Simulation summary

- (2×1) Ge(100) with one bromine atom chemisorbed on each atom of the surface dimers, etch step (*Ge)2(*GeBr)GeBr + H2O(g) → (*Ge)2(*GeBr)Ge(OH) + HBr(g) (H2O replacing Br), 1.28 nm² cell: r2SCAN+rVV10 (remark: its k-points omit Γ, so the gap may be too wide) lowest unoccupied level of the slab (after the step, with any gaseous product gone, relative to vacuum) -4.75 eV
- hydroxylated α-cristobalite SiO2(101) (single silanols, 4.9 OH/nm²), reaction Mg-O-H* + GaMe3 → Mg-O-GaMe2* + CH4 (next cycle's ligand exchange; following O-H* + MgCp2 → O-Mg(C5H5)* + CpH and then O-Mg(C5H5)* + H2O → O-Mg(OH)* + CpH; the grafted Mg is bonded to two O and one OH of the surface), 1.63 nm² cell: HSE06-D3(BJ)//r2SCAN+rVV10 (remark: the starting surface has a lower form) lowest unoccupied level of the slab (after the step, with any gaseous product gone, relative to vacuum) -1.40 eV
- Si0.5Ge0.5(100) surface with OH on the Si atom and H on the Ge atom of every dimer, on alternating sides of the dimer row, etch step (*GeH)(*Si)2Si(OH) + H2O(g) + H2O(g) → (*Si)2Si(OH)2 + *GeH2 + H2O(g) (H2O breaking the Si-Ge dimer bond, with a second H2O as the proton's relay), at the Si that starts bonded to O at 1.66, Si at 2.35, Si at 2.36 and Ge at 2.47 Å, whose 2.47 Å bond breaks, 1.22 nm² cell: r2SCAN+rVV10 (remark: its k-points omit Γ, so the gap may be too wide; one random arrangement of the alloy) lowest unoccupied level of the slab (after the step, with any gaseous product gone, relative to vacuum) -3.26 eV
- β-Si3N4(0001) functionalized with 6.0 NH2 and 6.0 NH per square nanometer, reaction N-H* + SiH3(NsBu2) → N-SiH3* + HNsBu2 (first ligand exchange; NsBu2 = di-sec-butylamido), 1.50 nm² cell: HSE06-D3(BJ)//r2SCAN+rVV10 lowest unoccupied level of the slab (after the step, with any gaseous product gone, relative to vacuum) -0.81 eV